DFT results

At the LAK on r2SCAN geometries level, an O atom (bonded to 1 In, 2 Ga and 1 Zn; 3.93 Å from the defect) at interstitial H (charge -1; as H on metal; nearest metals In at 1.8 Å, Zn at 1.9 Å, Zn at 2.1 Å, Zn at 2.3 Å and In at 3.2 Å) in a-InGaZnO$_4$ (cooling rate 3 K/ps) (remark: such values missed their lab check; a learned potential made the glass; usually not the lowest form at this charge; includes a lasting rearrangement of the glass) shows a quadrupole coupling C_Q of ¹⁷O of -3.14 MHz.
According to r2SCAN + Boltzmann transport with a constant relaxation time, LiMg$_2$Ga (Fm-3m) (r2SCAN-relaxed structure) (remark: this method missed its lab check on Hall coefficients for a constant mean free path) has an ordinary weak-field Hall coefficient at 295 K (negative if electron-like) of 7.85 ×10⁻¹⁰ m³/C.